Simulation summary

Q: What does HSE give for AlLiSiTe4 (#6)?
A: The theoretical band gap is 0.73 eV.

Task: estimate the r2SCAN+rVV10 result for Be5Sb2SiTe4 (#115).
Answer: theoretical band gap 1.33 eV

Task: estimate the r²SCAN result for Mn2MgCaO4 (#166).
Answer: theoretical band gap 2.38 eV

Q: What does GW (G0W0@r2SCAN) give for Be2MgS3 (#9)?
A: The theoretical band gap is 5.88 eV.